Computed values

r²SCAN+rVV10 gives a T-phase (P42/nmc) ZrO2 (101) film with 6 layers of metal ions and vacuum on both sides (indexed on a 3.6 × 3.6 × 5.2 Å cell, bare, doped with 1 Mg for Zr and 1 O vacancy per 45 Å² cell, dopants in the second cation layer) (remark: this method missed its lab check; the doped film is only metastable with the dopants in the middle; includes a rearrangement of a face with the dopants in the middle) a segregation energy from the film's middle (negative if favorable) of -1.034 eV per Mg. LDA on r²SCAN+rVV10 geometries predicts that free-standing α-Al2O3 in the corundum structure (R-3c, (0001) slab, thickness = 7 cation layers) (indexed on a 4.8 × 4.8 × 13.0 Å cell, 2×2 cell, bare, doped with 2 Mg for Al and 1 O vacancy per 78 Å² cell, dopants in the second cation layer) (remark: the same calculation in r2SCAN+rVV10 missed its lab check) has a segregation energy from the film's middle (negative if favorable) of -0.062 eV per Mg. PBEsol on r²SCAN+rVV10 geometries gives a freestanding Hf0.5Zr0.5O2 membrane with (-111) faces and 6 cation layers, derived from the monoclinic P21/c polymorph (Hf and Zr in alternate planes, bare, doped with 1 Mg for Hf and 1 O vacancy per 44 Å² cell, dopants in the outermost cation layer) (remark: the same calculation in r2SCAN+rVV10 missed its lab check) a segregation energy from the film's middle (negative if favorable) of -1.625 eV per Mg. LDA on r²SCAN+rVV10 geometries gives C2/m β-Ga2O3 as a free-standing (100) film of 6 cation layers (indexed on a 12.2 × 3.0 × 5.8 Å cell, 2×1 cell, bare, doped with 1 Mg for Ga and 1 interstitial H per 35 Å² cell, dopants in the second cation layer) (remark: the same calculation in r2SCAN+rVV10 missed its lab check) a segregation energy from the film's middle (negative if favorable) of -0.029 eV per Mg.